DFT results

Formula & Symmetry & System & Theory & Remark & Maximum change in position of a host atom [Å] \\
\hline
tetragonal Y2Pt4CuGe3 & P-4m2, #115 & neutral interstitial Pt, periodic cell with 30 atoms & DFT (r2SCAN) & - & 0.623 \\
trigonal Sc3N2 & P-3m1, #164 & neutral H at an interstitial site, periodic cell with 35 atoms & DFT (r2SCAN) & - & 0.017 \\
TiTaW14 & Cmmm & neutral He interstitial, 32-atom cell & DFT (r2SCAN) & - & 0.171 \\
orthorhombic Gd3InO6 & Cmc21, #36 & neutral interstitial Gd, periodic cell with 40 atoms & DFT-PBEsol & - & 0.790 \\
tetragonal ZrNbGe2Sb2 & P4mm, #99 & neutral C at an interstitial site, periodic cell with 24 atoms & DFT (r2SCAN) & - & 0.167 \\
tetragonal BaAu2O2 & I41/amd, #141 & neutral vacancy on the Ba sublattice, periodic cell with 30 atoms & DFT (r2SCAN) & - & 0.449 \\
tetragonal RuCo2NiAl4 & P4/mmm, #123 & neutral N at an interstitial site, periodic cell with 32 atoms & DFT (r2SCAN) & - & 0.343 \\
orthorhombic Ba4BiTeO & Cmcm, #63 & neutral vacancy on the Ba sublattice (13-fold site), periodic cell with 28 atoms & DFT (r2SCAN) & - & 0.211 \\
orthorhombic MoI3 (molybdenum triiodide) & Pmmn, #59 & neutral interstitial Mo, periodic cell with 32 atoms & r2SCAN+rVV10 & - & 0.924 \\
trigonal Hf4ZrSe6Te4 & P3m1, #156 & neutral interstitial Se, periodic cell with 45 atoms & r2SCAN+D3(BJ) & - & 2.377 \\
triclinic TiMo3Se5Te3 & P1, #1 & neutral interstitial Se, periodic cell with 24 atoms & r2SCAN+rVV10 & - & 2.630 \\
tetragonal Ba4Ga & I4/m, #87 & neutral vacancy on the Ba sublattice, periodic cell with 25 atoms & DFT (r2SCAN) & - & 0.848 \\
tetragonal MnPdNi2 & P4/mmm, #123 & neutral C at an interstitial site, periodic cell with 32 atoms & DFT-PBEsol & - & 0.125 \\
tetragonal La3ScPd12 & P4/mmm, #123 & neutral interstitial La, periodic cell with 32 atoms & DFT (r2SCAN) & - & 2.237 \\
orthorhombic Ti6Co5 & Cmmm, #65 & neutral H at an interstitial site, periodic cell with 33 atoms & DFT-PBEsol & - & 0.044 \\
orthorhombic NbMo2ReS8 & Imm2, #44 & neutral interstitial Nb, periodic cell with 24 atoms & r2SCAN+D3(BJ) & doubtful: the cells may differ in a second way, such as a distortion that only some of them made, so their differences needn't come from the stated change & 3.129 \\
hexagonal Ca5Bi3O12 & P-62m, #189 & neutral interstitial Bi, periodic cell with 40 atoms & DFT (r2SCAN) & - & 0.246 \\
orthorhombic Sr4PtPd5P6 & Immm, #71 & neutral interstitial P, periodic cell with 32 atoms & DFT (r2SCAN) & - & 0.611 \\
triclinic La2ScFeO6 & P-1, #2 & neutral vacancy on the O sublattice (site 2 of 3), periodic cell with 30 atoms & DFT (r2SCAN) & not the ground state & 0.466 \\
cubic LaFe2 & Fd-3m, #227 & neutral O at an interstitial site, periodic cell with 24 atoms & DFT-PBEsol & - & 0.412 \\
tetragonal LaYPd5Ga2 & P4/mmm, #123 & neutral interstitial Pd, periodic cell with 36 atoms & DFT (r2SCAN) & - & 0.422 \\
rhombohedral La2YLuO6 & R3, #146 & neutral interstitial O, periodic cell with 30 atoms & hybrid DFT (HSE06) & - & 0.959 \\
Zr8CN7 & P4/mmm & neutral O interstitial, 32-atom cell & DFT (r2SCAN) & - & 0.293 \\
SrIrIn2Ga2 & Pmma & neutral Ir interstitial, 24-atom cell & DFT (r2SCAN) & - & 0.406 \\
Sr4CaAl9 & R-3m & neutral O interstitial, 28-atom cell & DFT (r2SCAN) & - & 0.244 \\
hexagonal Laves phase Be2W & - & neutral H at an interstitial site, periodic cell with 36 atoms & DFT (r2SCAN) & - & 0.109 \\
tetragonal Ta2Mo3 & I4/mmm, #139 & neutral Mo on the Ta site, periodic cell with 25 atoms & DFT (r2SCAN) & - & 0.025 \\
half-Heusler NbIrGe & F-43m & neutral Li interstitial, 24-atom cell & DFT (r2SCAN) & - & 0.070 \\
orthorhombic PtCuPS2 & Cmc21, #36 & neutral Ar at an interstitial site, periodic cell with 30 atoms & DFT-PBEsol & - & 0.300 \\
rhombohedral Rb3NbSe3Te & R3m, #160 & neutral interstitial Nb, periodic cell with 32 atoms & DFT (r2SCAN) & - & 1.787 \\
hexagonal Sc3PtGa2Al3 & P-62m, #189 & neutral interstitial Al, periodic cell with 27 atoms & DFT (r2SCAN) & - & 1.057 \\
tetragonal Ca2AgIn5 & I4/mmm, #139 & neutral interstitial In, periodic cell with 32 atoms & DFT (r2SCAN) & - & 1.927 \\